wolframite-type NiO4W, (001) surface, 9.7 Å film by LDA (remark: doubtful) → mean nearest-neighbour distance 1.828 angstrom, closest atom–atom distance 1.745 angstrom